Crystal  Space group  System  Method  Remark  Result  lab value
hcp ruthenium  P6₃/mmc  +1.5% strain along [112̄0], no Poisson relaxation  HSE06 hybrid DFT  -  D(E) averaged from about 0.2 eV below to about 0.2 eV above E_F 0.608 states/eV per atom; average Fermi velocity 8.934 10⁵ m/s  -
BaPd₅  P6/mmm  using the BaAu₅ cell parameters  LAK  -  D(E) averaged from about 0.2 eV below to about 0.2 eV above E_F 1.020 states/eV per atom  -
MnRhTe  F-43m  -  HSE06 hybrid DFT  -  D(E) averaged from about 0.2 eV below to about 0.2 eV above E_F 0.319 states/eV per atom; spin polarisation of the electronic states near the Fermi level 51.11 %; maximum atom-resolved spin moment 4.251 μ_B  -
Ta₄ZrFe₅  P4/mmm  6 GPa  DFT (PBEsol)  -  D(E) averaged from about 0.2 eV below to about 0.2 eV above E_F 0.760 states/eV per atom; spin polarisation of the electronic states near the Fermi level 66.99 %; polycrystalline shear modulus in the Voigt-Reuss-Hill approximation 73.76 GPa; polycrystalline Young's modulus (Hill) 201.1 GPa; c11 365.0 GPa; c12 186.1 GPa  -
FeNi₃  I4/mmm  using the FePd₃ cell parameters  HSEsol  -  D(E) averaged from about 0.2 eV below to about 0.2 eV above E_F 0.341 states/eV per atom; spin polarisation of the electronic states near the Fermi level -29.49 %; maximum atom-resolved spin moment 3.588 μ_B  unstrained FeNi3 (phase not stated): ordered moment = 2.97 μB (for Fe, ordered alloy, order about 0.9 assumed, neutron diffraction)
Cr₅Co₃  Cmmm  -  rVV10  doubtful  D(E) averaged from about 0.2 eV below to about 0.2 eV above E_F 1.023 states/eV per atom; spin polarisation of the electronic states near the Fermi level 29.71 %; maximum atom-resolved spin moment 0.704 μ_B  -
W₂PtCo₂Si₄  P3m1  -  HSE03+SOC  -  D(E) averaged from about 0.2 eV below to about 0.2 eV above E_F 0.373 states/eV per atom  -
SnRe₂S₅Te  P3m1  -  rev-vdW-DF2  -  D(E) averaged from about 0.2 eV below to about 0.2 eV above E_F 0.686 states/eV per atom  -